Simulation summary

## orthorhombic Fe₂Pt₃PdNi₂ (space group Cmmm), gold dopant on a platinum site (Au_Pt) (next to 4 Fe, 4 Ni and 4 Pt), 8.33% Au doping
DFT-PBE results
D(E) averaged from about 0.4 eV below to about 0.4 eV above E_F: 0.936 states/eV per atom
spin polarization P close to the Fermi level: -52.29 %
total spin moment m_s of the cell: 37.6 μ_B
maximum site-projected spin moment: 3.216 μ_B

## C15 ScAl₂ (space group Fd3̄m), magnesium dopant on a scandium site (Mg_Sc), 1/8 substitution
DFT-r2SCAN results
D(E) averaged from about 0.4 eV below to about 0.4 eV above E_F: 0.465 states/eV per atom

## WCrAl10 (space group P312), Zn substituting for Al (site 2 of 5), 1 in 30
DFT-r2SCAN results
D(E) averaged from about 0.4 eV below to about 0.4 eV above E_F: 0.240 states/eV per atom

## tetragonal Hf₃C₂N (space group I4/mmm), zirconium dopant on a hafnium site (Zr_Hf) (next to 2 C and 4 N), 1/15 substitution
revTPSS results
D(E) averaged from about 0.4 eV below to about 0.4 eV above E_F: 0.198 states/eV per atom

## orthorhombic ZrNb₂N₃ (space group Amm2)
DFT-PBEsol results
D(E) averaged from about 0.4 eV below to about 0.4 eV above E_F: 0.383 states/eV per atom

## orthorhombic La₂Pt₃AuSn₄ (space group Amm2)
DFT-PBE results
D(E) averaged from about 0.4 eV below to about 0.4 eV above E_F: 0.501 states/eV per atom

## tetragonal LaSbTe (space group P4/nmm), neutral antimony-site vacancy (V_Sb), 24 atoms per supercell
DFT (LDA) results
remark: doubtful
D(E) averaged from about 0.4 eV below to about 0.4 eV above E_F: 0.293 states/eV per atom

## tetragonal ZrCuSi₂ (space group P4/nmm), aluminum dopant on a silicon site (Al_Si) (8-fold site), 1/16 substitution
DFT-PBEsol results
D(E) averaged from about 0.4 eV below to about 0.4 eV above E_F: 0.416 states/eV per atom

## trigonal Sr₃Ti₂RuO₉ (space group P3̄m1)
optB88-vdW results
D(E) averaged from about 0.4 eV below to about 0.4 eV above E_F: 0.219 states/eV per atom
spin polarization P close to the Fermi level: -48.47 %
maximum site-projected spin moment: 1.272 μ_B

## Au3CuSn4 (space group P2/m)
DFT-PBEsol results
D(E) averaged from about 0.4 eV below to about 0.4 eV above E_F: 0.347 states/eV per atom
G_Hill: 24.78 GPa
E_Hill: 68.07 GPa
ν_VRH: 0.373

## rhombohedral GeSb₂Se₄ (space group R3̄m)
SCAN results
D(E) averaged from about 0.4 eV below to about 0.4 eV above E_F: 0.407 states/eV per atom

## monoclinic Mg₃Al₂Cd₂ (space group Cm)
optB86b-vdW results
D(E) averaged from about 0.4 eV below to about 0.4 eV above E_F: 0.378 states/eV per atom